First-principles data

Mg3SbCl3 (space group Pm-3m, no. 221) / r²SCAN+rVV10 / magnetization M: 0.00 μB/atom
SnCdP2Se6 (space group P21, no. 4) / r2SCAN / atomic volume: 27.2 Å3/atom
GeSb (space group P-3m1, no. 164) / r²SCAN+rVV10 / density ρ: 6.76 g/cm³ / energy relative to competing phases: 181 meV/atom / cohesive energy of the solid: 3.25 eV/atom / electronic DOS g(EF): 0.43 per eV per atom
CoSn3PO4 (space group R3m) / HSE06 / theoretical band-gap energy: 1.61 eV